Within MS2, RhAl2 [P4/mmm, no. 123] is found to have a density of states N(E) averaged over approximately E_F ± 0.2 eV of 0.414 states/eV per atom and a Fermi-surface average of v_F of 7.402 10⁵ m/s.
Within PBEsol+D3(BJ), GeSi2N4 [Cc, no. 9] (+1.6% strain applied along the [100] axis) is found to have a calculated E_g (direct) of 3.239 eV.